Computed values

Pb₅SeTe₄ (space group R3̄m) (-4.5% axial strain along [112̄0] at fixed cross-section) was studied in GFN1-xTB (tight binding), where its energy relative to the unstrained cell equals 32.41 meV/atom and its uniaxial stress, positive in tension equals -7.905 GPa. Within PBE+D3(BJ), InGaAl₂N₄ (space group Cm) (biaxially strained by -1.6% in the (001) plane) is found to have a calculated smallest direct gap of 1.887 eV. TaNb₃N₄ (space group P6̄m2) was studied in DFT (PBE), where its calculated band gap equals 0.00 eV. Within optB88-vdW, W₂Mo₂Se₃Te₅ (space group P3m1) (biaxially strained by +0.8% in the (0001) plane) is found to have a calculated band gap of 0.00 eV. Within r2SCAN meta-GGA, GaBAsSb (space group Pmm2) is found to have a volume of 20.6 Å³ per atom. HfSiO4 (space group Fmmm) (-2.4% uniaxial strain along [010]) was studied in optB88-vdW, where its electron effective mass equals 0.74 electron masses. β-Ga₂O₃ (space group C2/m) was studied in HSE06@PBE, where its calculated band gap equals 3.65 eV. When it is measured, the band gap is 4.8 eV. Na₂PtO₂ (space group Immm) was studied in PET-OMAD-S (machine-learned potential), where its lowest optical phonon at the zone centre (negative if imaginary) equals 82.27 cm⁻¹. wurtzite MgTe (space group P63mc) was studied in DFT (PBEsol), where its electron effective mass equals 0.17 electron masses. Ga₂Al₃As₅ (space group R3m) was studied in DFT-LDA (remark: doubtful: it includes the strain energy of another functional's geometry), where its formation energy equals -0.40 eV per atom. Ni₂BiBr (space group P6̄m2) (external pressure of 10 GPa) was studied in HSE06 hybrid DFT, where its calculated band gap equals 0.00 eV. Within DFT (PBE), a sheet of GeSb2Se4 (remark: doubtful) is found to have a work function of 5.65 eV.